An N atom (in C2H6N; bonded to 2 C, and to Ir of the surface) of reacted ZrCp(NMe2)3 (split into C9H17N2Zr (on Ir) and C2H6N (on Ir)) on pristine iridium (111) substrate (surface coverage 0.98 nm⁻²) was studied in RPBE ΔSCF on r2SCAN+rVV10 geometries (remark: not checked against measurements; other products may be lower), where its ΔBE(N 1s) vs. N bonded to 2 C and Zr in CpZr(NMe2)3(g), after adding the work function Φ of the adsorbate-free surface equals 0.41 eV.

Within scalar-relativistic r2SCAN, an isolated pair of neutral Na and Si atoms (lowest electronic state found, head-on collision, by centre-of-mass energy) (remark: not checked against measurements) is found to have a distance of closest approach r$_0$ at E = 1000 eV of 0.3534 Å and a distance of closest approach r$_0$ at E = 3000 eV of 0.2172 Å.

Si-H bond breaking by aqueous OH⁻ etchant on silicon (Si(SiH$_3$)$_2$F-H cluster model) (3 extra explicit H2O, [etchant] = 1 M, associative pathway) was studied in ωB97M-V/SMD//B3LYP-D4 (remark: this method missed its lab check), where its Δ‡G at 25 °C (greatest increase from the reactants or any preceding local minimum) equals 52.7 kJ/mol and its decadic logarithm of the Eyring–Polanyi rate per bond in s⁻¹ at 25 °C with etchant at 1 mol dm⁻³ equals 3.6.

the reaction Mo(CH2CHCH2)(Cp)* → Mo(CH2CHCH2)* + (Cp)* on Mo(321) was studied in rev-vdW-DF2 (remark: the barrier may be too low, as DFT didn't follow the whole path; the barrier may be far too high, as the path may not begin at the reactant's lowest pose), where its transition-state Mo–C bond length for the bond being broken equals 3.19 Å, its absolute value of the transition-state imaginary frequency, frozen slab equals 17 cm⁻¹, its net Bader charge of the adsorbate at the transition state equals -1.04 e and its zero-point energy correction to the forward activation energy equals 0.04 eV.

the gas-phase dissociative ionization e⁻ + InH3(CO) → InH2(CO)⁺ + H + 2 e⁻ was studied in PBE0-D3(BJ)//ωB97X-D3(BJ) (remark: not checked against measurements), where its 0 K thermochemical threshold energy equals 9.29 eV.

Within r2SCAN+rVV10, Hf$_{0.5}$Zr$_{0.5}$O$_2$ in the tetragonal P42/nmc phase with 6.25% silicon substitution on the cation sublattice (epitaxially strained to the (111) plane of the polar phase at +3% biaxial strain, in its own lowest-energy orientation, single Hf$_{15}$Zr$_{15}$Si$_2$O$_{64}$ SQS) (remark: the tetragonal cell is distorted, and is tetragonal only on average) is found to have a density (ρ) of 7.803 g/cm^3 and an ω$_{eff}$ of the polar phonons of 267 cm⁻¹.

Within r2SCAN+rVV10, Mo/Co(0001) surface alloy with 0.25 ML Mo in the top layer (remark: the added element's arrangement is assumed) is found to have a work function Φ of 5.06 eV.

An In atom (bonded to 5 O; 2.10 Å from the defect) at an O vacancy (charge +2; the missing O was bonded to 2 In, 1 Ga and 1 Zn; nearest metals Ga at 2.0 Å, In at 2.1 Å, In at 2.5 Å, Zn at 2.6 Å and Zn at 3.2 Å) in amorphous In-Ga-Zn oxide (In:Ga:Zn = 4:2:3) was studied in r²SCAN (remark: not checked against measurements; a learned potential made the glass; without the cell's charged background, about 0.2 eV higher per unit of positive charge; with the core hole its sign may differ), where its In 1s XPS binding energy shift (initial-state approximation) referenced to the mean of all In sites in the defect-free film equals -0.04 eV and its initial-state ΔBE(In 1s) vs. the same atom without the defect equals 0.11 eV.

Within r2SCAN on r2SCAN+rVV10 geometries, a surface O atom (bonded to 3 Al, and to Hf of the adsorbate; 1.8 Å below the adsorbate-free surface's top heavy atom) beside intact adsorbed HfF4 on amorphous Al$_2$O$_3$ surface with OH at an areal density of 7.2 nm⁻² (surface coverage 0.90 nm⁻²) (remark: one small patch, and a learned potential made the glass; the surface is metastable, as it has a lower form; a bond of the surface opens) is found to have a ground-state QTAIM charge of O of -1.61 e and an atoms-in-molecules (AIM) charge on O with the core vacancy present and its charge counted of -0.93 e.

gaseous AuF (name: gold monofluoride) was studied in binary-encounter-Bethe (BEB) theory on Hartree-Fock orbitals with an ωB97M-V threshold (remark: not checked against measurements; its ionization threshold is unsure; Hartree-Fock's electronic state may differ from DFT's), where its Maxwellian electron-impact ionization rate coefficient at T$_e$ = 2 eV equals 8.8e-17 m³/s, its Maxwellian electron-impact ionization rate coefficient at T$_e$ = 3 eV equals 9.1e-16 m³/s, its Maxwellian electron-impact ionization rate coefficient at T$_e$ = 5 eV equals 7e-15 m³/s and its Maxwellian electron-impact ionization rate coefficient at T$_e$ = 10 eV equals 4.1e-14 m³/s.

the gas-phase reaction [CdCl2]2 → 2 CdCl2 was studied in ωB97M-V//PBE0-D3(BJ) (remark: not checked against measurements), where its dissociation enthalpy at 298 K equals 92.9 kJ/mol, its free energy change ΔG for the reaction at 298 K, 1 bar equals 54 kJ/mol, its free energy change ΔG for the reaction at 500 K, 1 bar equals 26 kJ/mol and its free energy change ΔG for the reaction at 700 K, 1 bar equals -2 kJ/mol.

Within HSE06-D3//r2SCAN+rVV10, pyridine adsorbed on 4H-SiC(0001), with one H on each top Si atom (adsorbed as the whole molecule, 1.02 per square nanometre) (remark: not checked against measurements) is found to have a binding energy to the surface (negative if bound) of -0.46 eV.

the N(CH$_3$)$_2$* adlayer on Mo–Si-terminated tetragonal MoSi$_2$(110) (periodic surface cell of 1.25 square nanometres) was studied in rev-vdW-DF2 (remark: the surface itself rearranges; a forced packing, past saturation), where its Φ at 7.2 adsorbates per nm² equals 3.10 eV and its Δq$_{Bader}$ per adsorbate (mean, negative for electron gain) at 7.2 nm⁻² equals -0.62 e.

The point defect Ni$_{i}$ in silicon-I (neutral defects, 1 × 10²⁰ cm⁻³, 300 K, RTA) was studied in HSE06 (partly with r2SCAN force constants) + T-matrix and Boltzmann transport (remark: the same calculation in r2SCAN missed its lab check; rough, as an atom is too loosely held to be harmonic), where its frequency below which phonons carry 50% of the heat equals 1.9 THz and its phonon mean free path at 50% cumulative thermal conductivity equals 710 nm.

Within B3LYP-D4/C-PCM, the intermediate in the aqueous cleavage of the B-O bond of [B(OH)2(OOH)-OH]⁻ by H2O2 (keeping its O-O bond) (3 further explicit waters, etchant at 1 mol/L, dissociative path; at this point: with the bond broken and nothing in its place) is found to have a B-O bond distance (bond to the leaving group) of 5.059 Å.

Within B2GP-PLYP-D3(BJ)//ωB97X-D3(BJ), the gas-phase dissociative ionization e⁻ + MoMeF4 → MoMeF3 + F⁺ + 2 e⁻ (remark: not checked against measurements) is found to have a 0 K thermochemical threshold energy of 21.47 eV.